Calculated properties

Fe6SiB2 (#71) was studied in r²SCAN, where its width of the photon-energy interval showing hyperbolic behaviour equals 0.00 eV, its chroma C* equals 2, its lightness index L* equals 79, its a* equals 1, its yellowness (b*) equals 2 and its lowest plasma energy ħω_p over all polarisations equals 3.13 eV. the nickel vanadium oxide Ni2V8O15 (#15) was studied in r²SCAN, where its width of the photon-energy interval showing hyperbolic behaviour equals 0.00 eV, its chroma C* equals 4, its lightness index L* equals 49, its a* equals 2, its yellowness (b*) equals -3 and its lowest plasma energy ħω_p over all polarisations equals 0.51 eV. Within r²SCAN, intermetallic Mg2Pd (#180) is found to have a width of the photon-energy interval showing hyperbolic behaviour of 0.00 eV, a chroma C* of 4, a lightness index L* of 83, an a* of 0.00, a yellowness (b*) of 4 and a lowest plasma energy ħω_p over all polarisations of 5.91 eV. Within r²SCAN, intermetallic Ca5Ni2In (#140) is found to have a width of the photon-energy interval showing hyperbolic behaviour of 0.00 eV, a chroma C* of 3, a lightness index L* of 79, an a* of 3, a yellowness (b*) of -1 and a lowest plasma energy ħω_p over all polarisations of 1.74 eV. YGeI (#164) was studied in r²SCAN, where its width of the photon-energy interval showing hyperbolic behaviour equals 0.37 eV, its chroma C* equals 14, its lightness index L* equals 68, its a* equals 1, its yellowness (b*) equals 14 and its lowest plasma energy ħω_p over all polarisations equals 0.39 eV. Within r2SCAN+rVV10, the tantalum arsenide Ta2As (#58) is found to have a width of the photon-energy interval showing hyperbolic behaviour of 0.00 eV, a chroma C* of 4, a lightness index L* of 77, an a* of 0.00, a yellowness (b*) of 4 and a lowest plasma energy ħω_p over all polarisations of 2.32 eV. Within r2SCAN+rVV10, intermetallic Ni2RhIr2 (#12) is found to have a width of the photon-energy interval showing hyperbolic behaviour of 0.00 eV, a chroma C* of 2, a lightness index L* of 90, an a* of -1, a yellowness (b*) of 2 and a lowest plasma energy ħω_p over all polarisations of 4.16 eV. the tantalum niobium nitride Ta2NbN4 (#139) was studied in r2SCAN+rVV10, where its width of the photon-energy interval showing hyperbolic behaviour equals 1.03 eV, its chroma C* equals 15, its lightness index L* equals 79, its a* equals 6, its yellowness (b*) equals 14 and its lowest plasma energy ħω_p over all polarisations equals 2.86 eV.